compound  symmetry  method  remark  energy of mixing from Ta2Se8I and Nb2Se8I in the I422 structure [meV/atom]
TaNbSe8I  I422  PBE  doubtful: it includes the strain energy of another functional's geometry  0.041